Computed values

Formula  Symmetry  System  Method  Remark  Result
Gd$_3$Ni$_3$Al$_2$Ga  Amm2  -  r²SCAN  -  net moment 2.47 μB per atom
Zr$_2$PdZn$_2$  P4/mbm  -  r²SCAN  without LO-TO splitting  top optical phonon 265 cm⁻¹
YInGaN$_3$  -  (100) thin film, ~11 Å thick, indexed on the ordered crystal's axes  HISS  -  electron affinity 3.84 eV
RbAuSeS$_2$  C2/c  (1 0 0) surface plane, 12.1-Å-thick slab  HSE06  -  surface energy 0.11 J/m²
Fe$_2$Co$_3$Ni$_2$  C2/m  -  HSE06  -  density of states within about 0.2 eV of the Fermi level 0.306 states/eV per atom; spin polarisation near the Fermi level -34.39 %; largest spin moment on one atom 3.243 μB
In4GaAsSb4  Imm2  (010) surface, 9.0 Å film  r²SCAN  -  ionization potential 4.74 eV
rock salt zirconium carbide  -  -  HSE03  -  density of states within about 0.4 eV of the Fermi level 0.117 states/eV per atom
Cu$_2$CdSiSe$_4$  I$\bar{4}$2m  Se-site S ($\mathrm{S_{Se}}$), site fraction 1/16  SevenNet-l3i5 (machine-learned potential)  -  substitution energy -0.23 eV